Computed values

With PBEsol, we obtain for BaAlNbO5 (C2/c) a volume of 14 Å³ per atom.